DFT results

HISS + transition-state theory with r2SCAN prefactors gives hydrogen interstitial defect in a-In-Ga-O, In/Ga = 3/1 (180-atom supercell, sample 8) (remark: a learned potential made the glass; the activation energy is too high, to judge by measurements) a common logarithm of the defect's diffusion coefficient in cm² s⁻¹, charge state +1, 100 °C of -22.4 and a common logarithm of the defect's diffusion coefficient in cm² s⁻¹, charge state +1, 200 °C of -18.0.

HISS + transition-state theory with r2SCAN prefactors gives interstitial H in amorphous In-Ga-Zn oxide (In:Ga:Zn = 1:1:2) (162-atom sample no. 8) (remark: a learned potential made the glass; the activation energy is too high, to judge by measurements) a lg(D / cm² s⁻¹) at 100 °C, Fermi level at EC, with trapping at charge -1 of -16.8 and a lg(D / cm² s⁻¹) at 400 °C, Fermi level at EC, with trapping at charge -1 of -10.0.

DD-PBE0 + transition-state theory with r2SCAN prefactors predicts that interstitial H in amorphous In-Ga-Zn oxide (In:Ga:Zn = 2:3:1) (174-atom sample no. 3) (remark: a learned potential made the glass; the activation energy is too high, to judge by measurements) has a lg(D / cm² s⁻¹) at 100 °C, Fermi level at EC, with trapping at charge -1 of -17.8.

HSE06 + transition-state theory with r2SCAN prefactors predicts that an O vacancy in amorphous In-Ga-Zn oxide (In:Ga:Zn = 10:1:1) (177-atom sample no. 1) (remark: a learned potential made the glass; not checked against measurements; a lower path may be missing) has a common logarithm of the defect's diffusion coefficient in cm² s⁻¹, charge state +2, 100 °C of -24.1, a common logarithm of the defect's diffusion coefficient in cm² s⁻¹, charge state +2, 200 °C of -19.1, a common logarithm of the defect's diffusion coefficient in cm² s⁻¹, charge state +2, 300 °C of -15.8 and a common logarithm of the defect's diffusion coefficient in cm² s⁻¹, charge state +2, 400 °C of -13.4.

r2SCAN + transition-state theory predicts that hydrogen interstitial defect in a-In-Ge-O, In/Ge = 5/1 (155-atom supercell, sample 6) (remark: a learned potential made the glass; the activation energy is too high, to judge by measurements on In-Ga-Zn oxides) has a common logarithm of the defect's diffusion coefficient in cm² s⁻¹, charge state +1, 100 °C of -16.4, a common logarithm of the defect's diffusion coefficient in cm² s⁻¹, charge state +1, 200 °C of -13.6, a common logarithm of the defect's diffusion coefficient in cm² s⁻¹, charge state +1, 300 °C of -11.8 and a common logarithm of the defect's diffusion coefficient in cm² s⁻¹, charge state +1, 400 °C of -10.5.

HSE06 + transition-state theory with r2SCAN prefactors gives interstitial hydrogen in low-density amorphous InGaZnO₄ (5.24 g/cm³) (168-atom supercell, sample 5) (remark: a learned potential made the glass; the activation energy is too high, to judge by measurements) a lg(D / cm² s⁻¹) at 100 °C, Fermi level at EC, with trapping at charge -1 of -14.8, a lg(D / cm² s⁻¹) at 200 °C, Fermi level at EC, with trapping at charge -1 of -12.0, a lg(D / cm² s⁻¹) at 300 °C, Fermi level at EC, with trapping at charge -1 of -10.3 and a lg(D / cm² s⁻¹) at 400 °C, Fermi level at EC, with trapping at charge -1 of -9.1.

HISS + transition-state theory with r2SCAN prefactors predicts that hydrogen interstitial defect in a-In-W-O, In/W = 14/1 (156-atom supercell, sample 5) (remark: a learned potential made the glass; the activation energy is too high, to judge by measurements on In-Ga-Zn oxides) has a common logarithm of the defect's diffusion coefficient in cm² s⁻¹, charge state +1, 100 °C of -20.6, a common logarithm of the defect's diffusion coefficient in cm² s⁻¹, charge state +1, 200 °C of -16.4, a common logarithm of the defect's diffusion coefficient in cm² s⁻¹, charge state +1, 300 °C of -13.7 and a common logarithm of the defect's diffusion coefficient in cm² s⁻¹, charge state +1, 400 °C of -11.8.

DD-PBE0 + transition-state theory with r2SCAN prefactors gives H_i in a-In-Ga-Zn-O (In:Ga:Zn = 1:2:1) (average of all samples) (remark: a learned potential made the glass; the activation energy is too high, to judge by measurements) a lg(D / cm² s⁻¹) at 100 °C, Fermi level at EC, with trapping at charge -1 of -20.1, a lg(D / cm² s⁻¹) at 200 °C, Fermi level at EC, with trapping at charge -1 of -16.2, a lg(D / cm² s⁻¹) at 300 °C, Fermi level at EC, with trapping at charge -1 of -13.6 and a lg(D / cm² s⁻¹) at 400 °C, Fermi level at EC, with trapping at charge -1 of -11.9.